Simulation summary

Compound & Symmetry & System & Method & Remark & Electron affinity [eV] & lab value \\
\hline
BN & - & 2D sheet & PBE+D4 & - & 1.12 & - \\
Pb2ZrTiO6 & Amm2 & (010) surface, 12.0 Å film & r²SCAN & - & 2.84 & - \\
trigonal In$_2$NP & No. 156 & (11$\bar{2}$0) surface, 5.7 Å film & PBE+D3(BJ) & - & 4.55 & - \\
cubic zinc telluride ZnTe & No. 216 & (110) surface, 15.3 Å film & GGA-PBE & - & 3.67 & ZnTe (F-43m): electron affinity 3.5 eV (approximate value) \\
rhombohedral CSnTeZn & No. 160 & (11$\bar{2}$0) surface, 7.6 Å film & GGA-PBEsol & - & 4.38 & - \\
hexagonal Ga$_2$SeTe & No. 186 & 2D sheet, 3 layers & r2SCAN+D3(BJ) & doubtful & 4.67 & - \\
monoclinic Ge$_2$SiSn & No. 12 & (001) surface, 14.2 Å film, hydrogen-capped & GGA-PBE & - & 4.07 & - \\
delta-Cl$_2$Zn & - & (010) surface, 15.6 Å film & HSE06@PBE & - & 3.54 & - \\